CrFeO3 in R-3, no. 148 / PBEsol / max. atomic spin moment ms: 3.684 μB
manganese thiophosphate in C2/m, no. 12, 2D slab, 2 layers thick / LDA (remark: not the ground state) / max. atomic spin moment ms: 4.410 μB
MgFeF4, (100) thin film, thickness ≈ 10 Å, indexed as {110} in the underlying tetragonal cell, H substituted for the outermost F / PBEsol / max. atomic spin moment ms: 3.459 μB
Sr2LaRuO6 in R-3 / r2SCAN+D3(BJ) (remark: not the ground state) / max. atomic spin moment ms: 1.639 μB